When Sn on C's site next to interstitial C in C in Fd-3m (charge +1, Cs symmetry, local vibrational mode: the 3rd highest of 4 found about its light atoms, mostly of atoms other than the defect's C) is calculated with RPBE at r2SCAN's lattice (remark: the defect has a further local mode, which wasn't calculated), the harmonic wavenumber is 1413 cm-1.
We ran r2SCAN on the F-43m GaSb host with selenium incorporated at 1.56% of the antimony lattice positions (2.7×10²⁰ cm⁻³) (periodic array of neutral dopants, at the undoped r2SCAN+rVV10 lattice, no spin-orbit coupling) (remark: the same calculation in HSE06 missed its lab check) and found that its rise of the absorption edge (undoped host with as many electrons in rigid bands) is 0.456 eV, its optical effective mass (undoped host with as many electrons in rigid bands) is 0.153 m_e and its unscreened plasma energy (undoped host with as many electrons in rigid bands) is 1.58 eV.
We ran HSE06 on r2SCAN geometries on calcium interstitial at the Lomer edge dislocation in cubic Si in Fd-3m, #227 (Burgers vector 1/2⟨110⟩, line along ⟨110⟩, glide plane (001), core structure: 5/7 ring, one defect per 15.4 Å of line) (remark: the same calculation in r2SCAN missed its lab check; the crystal between the cell's cores is strongly sheared) and found that its binding energy to the dislocation (positive if they attract, charge +2) is 2.45 eV.
We ran RPBE//r2SCAN+rVV10 on the reaction Al(hfac)* + F* + Hhfac(g) → Al(hfac)2* + HF(g) at a top Al atom (originally bonded to 6 F) on 6-fold site of α-AlF3(01-12) (1.92 nm² cell) (remark: not checked against measurements; a state may be metastable) and found that its reaction energy of the ligand's uptake is 1.93 eV.
When the band of the umbrella of CH3 bonded to Mo and Si (mixed with the antisymmetric deformation of CH3 bonded to Mo and Si; 3 modes per cell) at the reacting site before the step Cl* + SiMe3* → SiMe3Cl (earlier: SiMe3Cl dissociates at its bond to Cl) on pristine Mo(110) slab (1.1 nm² cell) is calculated with r2SCAN+rVV10 (remark: not checked against measurements), the infrared intensity (per cell, field normal to the surface) is 2.7 km/mol.
When an ordered alloy with Se substituting for 1 of 16 Ge atoms in Ge in Fd-3m, #227 (neutral Ge15Se cell of symmetry F-43m, in shear on (111) along [11-2], other stresses relaxed) is calculated with r2SCAN, the distance between the Ge-Ge neighbours that the load stretches most (at 35.9% shear strain) is 2.565 Å.
We ran ωB97X-D3(BJ) on the gas-phase ligand exchange Ni(CH2CHCH2)Cp + SiH(CH3)3 → NiHCp + Si(CH2CHCH2)(CH3)3 and found that its Ni-C distance (reacting bond in the first reactant) is 1.94 Å, its Ni-C Mayer bond order (reacting bond in the first reactant) is 1.96, its Hirshfeld charge on the Ni in the first reactant is 0.10 e, its Si-H distance (reacting bond in the second reactant) is 1.49 Å, its Si-H Mayer bond order (reacting bond in the second reactant) is 0.94 and its Hirshfeld charge on the Si in the second reactant is 0.36 e.
When an isolated GaN(10-10) slab of 6 cation planes built from the P6_3mc wurtzite phase (2×1 cell, bare, doped with 1 In for Ga per 33 Å² cell, dopants in the middle layers) is calculated with r2SCAN+rVV10 (remark: not checked against measurements; the k-mesh can miss a band edge), the ionisation energy (face with the higher vacuum level) is 5.92 eV, the ionisation energy (face with the lower vacuum level) is 5.82 eV, the electron affinity (face with the higher vacuum level) is 4.05 eV, the electron affinity (face with the lower vacuum level) is 3.95 eV and the calculated band gap (counting any surface states) is 1.87 eV.
When the step N2H4* → NH2NH* + H* on TMM-precovered Ru(10-15) (2.2 TMM/nm²) (1.35 nm² cell, tmm: trimethylenemethane) is calculated with harmonic transition-state theory on r2SCAN+rVV10//rev-vdW-DF2 (remark: the same calculation in rev-vdW-DF2 missed its lab check on clean surfaces' barriers; the layer has a lower arrangement that the search missed; counts from the reactant's rearranged layer; the search may have missed a lower arrangement of the layer; any barrier to entering the layer is left out), the log10 of the reaction probability per collision from the gas (300 °C, if the layer doesn't block it) is 0.0.
We ran DD-PBE0 on HSE06 geometries on C on Al's site next to Mg on Al's site in alpha-Al2O3 in R-3c (charge +1, spin 1/2, about C1 symmetry, nucleus: Mg with 6 O at 1.94 to 2.27 Å, part of the defect, 1.96 Å from the atom with the most spin) (remark: the isotropic part lacks core polarization) and found that its isotropic ²⁵Mg hyperfine coupling a is 2.89 MHz and its axial ²⁵Mg hyperfine coupling b (A∥ = a + 2b) is -0.33 MHz.
We ran optB88-vdW//rev-vdW-DF2 on atomic P adsorbed on Si-terminated Mo5Si3(110) (remark: the same calculation in rev-vdW-DF2 missed its lab check) and found that its formation energy (against PH3(g) and H2(g)) is -1.30 eV.
We ran r2SCAN on HSE06 geometries on Fe on Ga's site next to Ge on Ga's site in beta-Ga2O3 in C2/m (charge 0, spin 2, on the Ga site with 4 O at a mean 1.84 Å and the Ga site with 6 O at a mean 2.00 Å, about C1 symmetry, nucleus: Fe with 6 O at 2.00 to 2.20 Å, part of the defect and with the most spin) and found that its net spin on the atom (in its Voronoi cell) is 3.675 electrons.
We ran PBEsol on Sr/Hf co-doped BaTiO3 perovskite (1 Sr replacing Ba and 1 Hf replacing Ti per 8 f.u.) (one quasi-random cell, stress-free, space group R3m, pseudocubic axes a ≤ b ≤ c) (remark: not checked against measurements; includes local shifts around the defects) and found that its mean polar displacement of Ti along a is 0.100 Å, its mean polar displacement of Ti along b is 0.100 Å and its mean polar displacement of Ti along c is 0.100 Å.
When the (N_O–Ta_Zr) defect complex in monoclinic ZrO2 (charge -1, spin 1/2, on the O site with 4 Zr at a mean 2.21 Å, about C1 symmetry, nucleus: O with 2 Zr at 2.07 to 2.14 Å and 1 Ta at 2.10 Å, 2.1 Å from the atom with the most spin) is calculated with DD-PBE0 on HSE06 geometries, the isotropic ¹⁷O hyperfine coupling a is 2.67 MHz, the axial ¹⁷O hyperfine coupling b (A∥ = a + 2b) is -1.44 MHz, the quadrupole coupling eQVzz/h of ¹⁷O is -1.40 MHz and the net spin on the atom (in its Voronoi cell) is 0.017 electrons.
We ran r2SCAN+rVV10 on a surface N atom (bonded to 3 Ga, and to O of the adsorbate; 0.2 Å below the adsorbate-free surface's top heavy atom) beside adsorbed atomic O on clean GaN(10-10) (coverage 1.01 per nm²) and found that its shortest bond length N-Ga is 1.89 Å, its longest bond length N-Ga is 1.96 Å and its bond length N-O (to the adsorbate) is 1.52 Å.
We ran HSE06 on r2SCAN geometries on an In atom (bonded to 5 O; to 6 O without the defect; 2.80 Å from the defect) at an O vacancy holding one H (charge -1; as H on metal; the missing O was bonded to 4 In; nearest metals In at 1.9 Å, In at 2.0 Å, In at 2.3 Å, In at 2.9 Å and Zn at 3.7 Å) in amorphous In-Zn oxide (In:Zn = 5:1) (remark: such values missed their lab check, which had only other elements; a learned potential made the glass; it may ionize in a larger cell; metals trap two of the electrons, and in HSE06 such forms are almost never as stable as charge +1) and found that its quadrupole coupling C_Q of ¹¹⁵In is 236 MHz.
We ran optB86b-vdW on r2SCAN geometries on Rh on Si's site in CoSi2 in Fm-3m (rich limits set by the pure elements or spontaneous vacancies, ignoring other compounds) (remark: not checked against measurements) and found that its solution energy (Co-rich, Rh from bulk Rh) is 0.08 eV and its solution energy (Si-rich, Rh from bulk Rh) is 0.75 eV.
We ran TASK on a P vacancy near the interface between HfO2 and In-terminated InP(001) (4.9 Å into the InP from interface 2, the lower cation-terminated (001) face of InP against HfO2, at a site bonded to 4 In) (remark: one site in one model; the same calculation in HSE06 missed its lab check) and found that its effective correlation energy U (charge 0) is -0.32 eV and its effective correlation energy U (charge -1) is 1.18 eV.
When the reaction O-SiH2(NHtBu)* + NH2 → O-SiH(NHtBu)* + NH3 (hydrogen abstraction by a radical; following O-H* + SiH2(NHtBu)2 → O-SiH2(NHtBu)* + tBuNH2; the grafted Si is bonded to one O of the surface) on α-cristobalite SiO2(101) with 4.9 single silanols per nm² (1.63 nm² cell) is calculated with HSE06-D3(BJ)//r2SCAN+rVV10 with a ωB97M-V cluster correction (remark: not checked against measurements), the reaction energy (from the separated reactants to the separated products) is -0.74 eV, the reaction energy (from the separated reactants to the adsorbed products, before desorption) is -1.35 eV and the desorption energy of the gaseous product is 0.61 eV.
When the (Li_Be–Li_Be) defect complex in alpha-BeO (in its lowest form at each charge) is calculated with HSE06 (remark: not checked against measurements), the transition level above the valence band top at a hydrostatic volume change of -1.5% (+1/0) is 0.241 eV, the transition level above the valence band top at a hydrostatic volume change of +1.5% (+1/0) is 0.266 eV, the transition level above the valence band top at -2% biaxial strain in the (001) plane (+1/0) is 0.236 eV, the transition level above the valence band top at +2% biaxial strain in the (001) plane (+1/0) is 0.186 eV, the transition level above the valence band top at -1% strain under uniaxial stress along [100] in the most favourable orientation (+1/0) is 0.242 eV and the transition level above the valence band top at +1% strain under uniaxial stress along [100] in the most favourable orientation (+1/0) is 0.223 eV.
When the reaction CH3NC* → CH2NC* + H* on Ni-terminated δ-Ni2Si(100) (axes b < a < c) precovered with 15.3 Si per nm² (1.05 nm² cell) is calculated with harmonic transition-state theory on r2SCAN+rVV10//rev-vdW-DF2 (remark: the same calculation in rev-vdW-DF2 missed its lab check on clean surfaces' barriers; the barrier may be too high, as the path starts above the reactants' lowest state; the surface itself rearranges), the log10 of the forward rate constant in s⁻¹ (200 °C) is 0.3, the log10 of the forward rate constant in s⁻¹ (300 °C) is 2.5, the log10 of the forward rate constant in s⁻¹ (400 °C) is 4.1 and the log10 of the backward rate constant in s⁻¹ (300 °C, per site at unit coverages) is 3.0.
When the gas-phase silylation Rh(Me-amd)(CO)2 + Si2H6 → Rh(SiH3)(CO)2 + SiH3N(C(CH3)(NCH3))(CH3) (Me-amd: N,N'-dimethylacetamidinate) is calculated with transition-state theory with Eckart tunneling on PW6B95-D3(BJ)//ωB97X-D3(BJ) (remark: not checked against measurements; another path may be far faster), the log10 of the rate constant in cm³ molecule⁻¹ s⁻¹ (100 °C, high-pressure limit) is -21.0, the log10 of the rate constant in cm³ molecule⁻¹ s⁻¹ (200 °C, high-pressure limit) is -19.7, the log10 of the rate constant in cm³ molecule⁻¹ s⁻¹ (300 °C, high-pressure limit) is -18.9 and the log10 of the rate constant in cm³ molecule⁻¹ s⁻¹ (400 °C, high-pressure limit) is -18.3.
When an In atom (with a share of the trapped electrons; neighbours O at 2.11, 2.13, 2.14, 2.16 and 2.46 Å; nearest metal In at 2.96 Å; 2.21 Å from the defect) at an O vacancy with one H 2.0 Å away (charge -1; as H on metal; the missing O was bonded to 3 In and 1 Ga; the metals nearest to the vacant site are Ga at 1.8 Å, In at 1.8 Å, In at 2.2 Å, In at 2.4 Å and Ga at 3.8 Å) in a-InGaZnO (In:Ga:Zn = 3:2:1) is calculated with r2SCAN (remark: such values missed their lab check, which had only other elements; a learned potential made the glass; it may ionize in a larger cell; metals trap two of the electrons, and in HSE06 such forms are almost never as stable as charge +1), the quadrupole coupling C_Q of ¹¹⁵In is 147 MHz and the field-gradient asymmetry η is 0.77.
When Pd_Si in zinc-blende Si0.5Ge0.5 (an ordered alloy, charge -1, spin 1/2, about C1 symmetry, nucleus: Ge with 3 Si at 2.36 to 2.40 Å and 1 Pd at 2.39 Å, 2.39 Å from the atom with the most spin) is calculated with PBEsol on HSE06 geometries (remark: not the lowest state that a search found; the ground state is unsure; sensitive to the k-mesh; rough, as it's sensitive to the k-mesh; the isotropic part lacks core polarization), the isotropic ⁷³Ge hyperfine coupling a is -12.6 MHz and the axial ⁷³Ge hyperfine coupling b (A∥ = a + 2b) is -2.88 MHz.